{"compound": "diamond cubic Si", "space_group": "Fd-3m", "system": "Sb on Si's site next to interstitial C, charge +2, spin 1/2, about Cs symmetry, nucleus: Si with 1 C at 1.85 Å and 3 Si at 2.34 to 2.43 Å, 1.85 Å from the atom with the most spin", "method": "DD-PBE0 on HSE06 geometries", "Voronoi atomic spin population ρ [electrons]": 0.022}
{"compound": "surface reaction Ta(NH3)Cl3* → TaCl3* + NH3* on the N termination of ε-phase TaN(10-11)", "method": "harmonic transition-state theory on optB88-vdW//rev-vdW-DF2", "remark": "the same calculation in rev-vdW-DF2 missed its lab check on barriers", "log₁₀ of the forward rate constant k_f (s⁻¹) at 200 °C": 3.2, "log₁₀ of the forward rate constant k_f (s⁻¹) at 300 °C": 4.9, "log₁₀ of the forward rate constant k_f (s⁻¹) at 400 °C": 6.1, "log10 of the site-normalized backward rate constant in s⁻¹ at unit coverages, 300 °C": -0.1}